{"formula": "InGaZnO4", "sg": "P2/m, #10", "case": "Hg_Ga, Ga and Zn ordered in rows, charge 0, spin 1/2, about Cs symmetry, nucleus: Ga with 5 O at 1.90 to 2.02 Å, 1.93 Å from the atom with the most spin", "xc": "HSE06", "remark": "the isotropic part lacks core polarization", "gallium-69 contact hyperfine constant [MHz]": -43.1, "⁶⁹Ga anisotropic hyperfine parameter b (A∥ = a + 2b) [MHz]": -0.40}
{"formula": "pair of neutral Y and Hf atoms in vacuum", "case": "lowest potential curve found, separated-atom asymptote set to zero", "xc": "scalar-relativistic Hartree-Fock", "remark": "not checked against measurements", "energy relative to the separated atoms at R = 0.35 Å [eV]": 9491.6, "energy relative to the separated atoms at R = 0.4 Å [eV]": 6506.4, "energy relative to the separated atoms at R = 0.45 Å [eV]": 4587.8, "energy relative to the separated atoms at R = 0.5 Å [eV]": 3266.1, "energy relative to the separated atoms at R = 0.6 Å [eV]": 1702.7, "energy relative to the separated atoms at R = 0.7 Å [eV]": 963.6}
{"formula": "amorphous Ga-Zn oxide (Ga:Zn = 1:2)", "case": "O atom (neighbours Zn at 1.90 Å (which has 3 O), Zn at 1.97 Å (4 O), Zn at 2.01 Å (4 O), Zn at 2.04 Å (3 O); 2.48 Å from the defect) at an O vacancy (charge +1; the missing O was bonded to 4 Zn; nearest metals Zn at 1.7 Å, Zn at 1.7 Å, Zn at 2.2 Å, Zn at 3.2 Å and Zn at 3.3 Å)", "xc": "LAK on r2SCAN geometries", "remark": "not checked against measurements; a learned potential made the glass; the structure isn't a minimum in HSE06; this form is never the stable one in HSE06", "¹⁷O isotropic hfcc [MHz]": -38.7, "¹⁷O hyperfine tensor eigenvalue closest to zero [MHz]": -28.8, "intermediate-magnitude ¹⁷O A-tensor principal component [MHz]": -29.1, "principal ¹⁷O hyperfine coupling constant of largest magnitude [MHz]": -58.1}
{"formula": "the aqueous equilibrium [Ru(NH3)(H2O)5]²⁺ + NH3 ⇌ [Ru(NH3)2(H2O)4]²⁺ + H2O", "xc": "DLPNO-CCSD(T)/CBS//B3LYP-D4 plus ωB97M-V/SMD solvation with no outer waters", "remark": "the same calculation in ωB97M-V/SMD missed its lab check; the method's mean absolute error on like measurements is 9.5 log units", "log10 of the complex formation constant at 25 °C": 9.1}
{"formula": "hydroxylated α-cristobalite SiO2(101) (single silanols, 4.9 OH/nm²)", "case": "C atom (in C7H11HfO2; bonded to 3 H and O) of the adsorbed product of the step O-Hf(MeCp)2(OMe)* + H2O → O-Hf(MeCp)(OH)(OMe)* + MeCpH (earlier: Hf(MeCp)2Me(OMe) binds at O-H and loses Me as CH4), 0.61 nm⁻² coverage", "xc": "HSE06 ΔSCF on r2SCAN+rVV10 geometries", "remark": "its lab check passed, but had no case like this; the product may have lower forms", "C 1s binding energy (referenced to the vacuum level of the adsorbate-free surface, calibrated to one measured line) [eV]": 292.03}
{"formula": "hafnon (HfSiO4)", "case": "P_Si, total spin moment of 0 μB in the +1 charge state and 1 μB in the 0 charge state", "xc": "HSE06", "remark": "one charge is never the lowest (negative U); the carrier changes its orbital on the way; from an extrapolated curve; such barriers missed their lab check, and real ones can be far lower", "E_b,n (classical, CC diagram, q = +1 before capture) [eV]": 0.52, "Marcus barrier for electron capture in charge state +1 [eV]": 0.51, "hole capture barrier from Marcus theory (initial charge state 0) [eV]": 1.06}
{"formula": "otherwise H-covered 4H-SiC(000-1) with bilayer steps", "case": "reaction SiCl2(g) → SiCl2* (addition to dangling bonds; the Si atom bridges the two sites) at two neighbouring atoms of a step's edge (bare Si and bare Si), 2.62 nm² cell", "xc": "ωB97M-V//r2SCAN+rVV10", "remark": "not checked against measurements; a structure isn't fully relaxed; its electronic state is in doubt", "E(product) − E(separated reactants) [eV]": -3.53}
{"formula": "Te solute at the Σ9(221)[1-10] STGB in fcc Ag", "case": "1 solute atom per 0.76 nm²", "xc": "GGA-PBEsol", "remark": "only its sign in r2SCAN was checked against measurements", "Rice-Wang change in work of separation per solute atom, solute at its most stable site on either fracture surface (negative if embrittling) [eV]": -1.25}
{"formula": "β-Si3N4", "sg": "P6_3/m, #176", "case": "C_N-H_i complex, charge 0, Cs symmetry, local vibrational mode: the highest of 2, mainly a stretch of C-H", "xc": "RPBE at r2SCAN's lattice", "harmonic vibrational frequency [1/cm]": 2905}
{"formula": "zinc blende Al0.67Sc0.33N doped with 8.33% La on the cation sites", "case": "fully relaxed, single Al28Sc16La4N48 SQS", "xc": "LDA", "remark": "not checked against measurements", "lattice constant a [Å]": 4.584}
{"formula": "protonolysis reaction IrCl(CO)3(g) + HCOOH(g) → Ir(HCOO)(CO)3(g) + HCl(g)", "xc": "collision-limit rate theory on CCSD(T)//ωB97X-D3(BJ)", "remark": "the same calculation in ωB97M-V missed its lab check on rates; no saddle was found, and the real rate may be far lower; a second search found a slower path, over a saddle", "log10 k_∞ at 100 °C (upper limit, k_∞ in cm³ molecule⁻¹ s⁻¹)": -16.5, "log10 k_∞ at 200 °C (upper limit, k_∞ in cm³ molecule⁻¹ s⁻¹)": -15.2, "log10 k_∞ at 300 °C (upper limit, k_∞ in cm³ molecule⁻¹ s⁻¹)": -14.4, "log10 k_∞ at 400 °C (upper limit, k_∞ in cm³ molecule⁻¹ s⁻¹)": -13.8}
{"formula": "a-HfO2 with an OH site density of 6.7 sites/nm²", "case": "reaction FC6H4NH2 → FC6H4NH2* (which only swaps a proton with the surface), simulation cell cross-section 1.19 nm²", "xc": "HSE06-D3(BJ)//r2SCAN+rVV10", "remark": "r2SCAN+rVV10 missed its lab check on barriers; a lower path may exist; one patch of a glass that a learned potential made; the saddle may be that of another motion; the step only swaps a proton, and leaves the molecule whole", "activation barrier relative to the adsorbed state [eV]": 1.18, "ΔE_TS (vs. separated reactants) [eV]": -0.36}